Calculated properties

At the r²SCAN+rVV10 level, Fr₂SeI₄ (I4/mmm) shows an E_f of -0.96 eV per atom.
At the DFT (r2SCAN) level, Ca₂MgPt₂In₃ (Cm) shows an E_f of -0.81 eV per atom.
According to DFT (r2SCAN), Sc₂Ga₃ (Fdd2) has an E_f of -0.64 eV per atom.
According to DFT (r2SCAN), Fr₂Li₃GaO₄ (Ibam) has an E_f of -1.86 eV per atom.